Calculated properties

- C [Fd-3m], Be on C's site next to a vacancy of C, charge +1, spin 1/2, about Cs symmetry, nucleus: C with 4 C at 1.54 to 1.57 Å, 2.44 Å from the atom with the most spin: HSE (remark: may not be the lowest state of this charge) carbon-13 contact hyperfine coupling 12.3 MHz, ¹³C anisotropic hyperfine parameter b (A∥ = a + 2b) 2.51 MHz, spin-up minus spin-down electron count in the atom's Voronoi cell 0.019 electrons, PAW-sphere s spin population of the atom 0.002 electrons, local p-channel spin population (PAW-sphere projection) 0.013 electrons
- 4H-SiC, complex formed by vanadium at the silicon position and a fluorine interstitial defect, 4H polytype, charge -1, spin 1/2, on the hexagonal site of Si, about Cs symmetry, nucleus: C with 3 Si at 1.83 to 1.90 Å and 1 V at 2.03 Å, 2.03 Å from the atom with the most spin, mean of 3 alike: PBEsol on HSE06 geometries (remark: a mean over unlike nuclei or directions) carbon-13 contact hyperfine coupling -13.2 MHz, ¹³C anisotropic hyperfine parameter b (A∥ = a + 2b) -0.64 MHz, spin-up minus spin-down electron count in the atom's Voronoi cell -0.012 electrons